DFT results

| Compound | System | Theory | Remark | Result |
|---|---|---|---|---|
| amorphous In-Ga-Zn oxide (In:Ga:Zn = 1:1:2) | O atom (neighbours Ga at 1.96 Å (which has 5 O), Zn at 2.00 Å (4 O), In at 2.06 Å (4 O)), defect-free, quenched sample 8, 1 eV broadening, energy scale calibrated to ZnO's measured peak | LAK with a full core hole on r2SCAN geometries | such values missed their lab check; a learned potential made the glass | oxygen K-edge photoabsorption onset (defined by σ reaching 0.25 Mb) 530.71 eV; centroid energy of the O K-edge absorption spectrum between 528 and 548 eV 538.55 eV; photon energy of the 1st of 3 absorption maxima at the oxygen K edge 534.2 eV; hν at the 2nd of 3 O K-edge absorption maxima 539.2 eV; position of the 3rd of 3 oxygen K-edge X-ray absorption peaks 546.0 eV |
| dissociation of adsorbed N2H4 into NH2NH* and H* on Ru(0001) bearing 1.3 hexafluoroacetylacetonate per nm² | 1.59 nm² cell, hfac: hexafluoroacetylacetonate | RPBE//rev-vdW-DF2 | any barrier to entering the layer is left out | E_TS − E(gas-phase reactant) -0.18 eV |